Calculated properties

According to DFT-r2SCAN, the (11-20) facet of AlBiO₃ [No. 148] (10.1 Å film) has a calculated direct band gap of 3.099 eV. According to HSE06@PBE, a freestanding sheet of AgBiAsCl [No. 160] (1 layer) has a calculated direct band gap of 1.478 eV.